Calculated properties

BEEF-vdW on rev-vdW-DF2 geometries run on Ir(111) (clean surface), ordered monolayer of the phosphonic acid C18H39O3P (R-PO(OH)2 → RPO3* + H2, R = octadecyl), grafting density 3.93 molecules/nm², 1 per simulation cell (remark: not checked against measurements) finished: φ (uncoated substrate) = 5.71 eV